Simulation summary

an unsupported (001) nanosheet comprising 6 cationic layers of orthorhombic Pca21-HfO2 (c-axis polarization, 26 Å² cell, 3 H2O added to each surface, 1 H⁺ relocated from the positively poled to the negatively poled surface) was studied in r²SCAN+rVV10 (remark: not checked against measurements), where its percent change in the distance between cation planes 1 and 2 with respect to the bulk (counting from the positively polarized surface) equals -0.2 %, its percent change in the distance between cation planes 2 and 3 with respect to the bulk (counting from the positively polarized surface) equals -0.5 %, its percent change in the distance between cation planes 3 and 4 with respect to the bulk (counting from the positively polarized surface) equals -0.2 %, its percent change in the distance between cation planes 4 and 5 with respect to the bulk (counting from the positively polarized surface) equals 0.0 % and its percent change in the distance between cation planes 5 and 6 with respect to the bulk (counting from the positively polarized surface) equals -0.8 %.